First-principles data

HSE06 run on diamond cubic Si (Fd-3m, #227), magnesium on a lattice site (MgSi), charge -1, spin 1/2, about C3v symmetry, nucleus: Si with 3 Si at 2.32 to 2.33 Å and 1 Mg at 2.66 Å, with the most spin finished: spin density integrated over the atom's Voronoi cell = 0.397 electrons, integrated s spin density inside the atomic PAW sphere = 0.013 electrons, p-projected spin magnetization within the atom's PAW sphere = 0.155 electrons, integrated d spin density inside the atomic PAW sphere = 0.001 electrons
DD-PBE0 on HSE06 geometries run on alpha-quartz SiO2 (P3221), B on Si's site next to Mg on Si's site, charge -2, spin 1/2, about C1 symmetry, nucleus: Si with 4 O at 1.59 to 1.64 Å, 3.73 Å from the atom with the most spin finished: spin density integrated over the atom's Voronoi cell = 0.000 electrons
r2SCAN on HSE06 geometries run on 4H-SiC, tungsten at an interstitial site (W_i), 4H polytype, charge +1, spin 1/2, about C3v symmetry, nucleus: C with 4 Si at 1.88 to 2.00 Å and 1 W at 2.31 Å, 2.31 Å from the atom with the most spin, mean of 3 alike finished: spin density integrated over the atom's Voronoi cell = 0.008 electrons
HSE06 run on monoclinic HfO2 (P21/c, #14), nitrogen substituting for oxygen (NO), charge +2, spin 1/2, on the O site with 3 Hf at a mean 2.08 Å, about C1 symmetry, nucleus: Hf with 6 O at 2.05 to 2.23 Å and 1 N at 2.24 Å, 2.24 Å from the atom with the most spin finished: spin density integrated over the atom's Voronoi cell = -0.005 electrons, p-projected spin magnetization within the atom's PAW sphere = -0.001 electrons, integrated d spin density inside the atomic PAW sphere = -0.006 electrons